Simulation summary

Calculations on HfZrMo2O10 (P-1) with r2SCAN+D3(BJ) (remark: doubtful: the cell and its end members may not have kept one structure) yield an E_mix (ref. ZrMoO5 and HfMoO5, both C2/c) of -0.416 meV/atom.